{"formula": "Sc3Ga3Al2", "sg": "Cmcm", "xc": "r2SCAN meta-GGA", "optical reflectivity R at 450 nm [%]": 48, "optical reflectivity R at 550 nm [%]": 51, "optical reflectivity R at 633 nm [%]": 52, "optical reflectivity R at 650 nm [%]": 53}
{"formula": "C2Er2Re", "sg": "Pnma, orthorhombic", "xc": "r2SCAN meta-GGA", "optical reflectivity R at 450 nm [%]": 43, "optical reflectivity R at 550 nm [%]": 42, "optical reflectivity R at 633 nm [%]": 43, "optical reflectivity R at 650 nm [%]": 43}
{"formula": "Ti3Al2", "sg": "R-3m", "xc": "r2SCAN meta-GGA", "optical reflectivity R at 450 nm [%]": 53, "optical reflectivity R at 550 nm [%]": 53, "optical reflectivity R at 633 nm [%]": 53, "optical reflectivity R at 650 nm [%]": 54}
{"formula": "Ca2PdSb2", "sg": "C2/m, monoclinic", "xc": "r2SCAN+rVV10", "optical reflectivity R at 450 nm [%]": 43, "optical reflectivity R at 550 nm [%]": 38, "optical reflectivity R at 633 nm [%]": 39, "optical reflectivity R at 650 nm [%]": 39}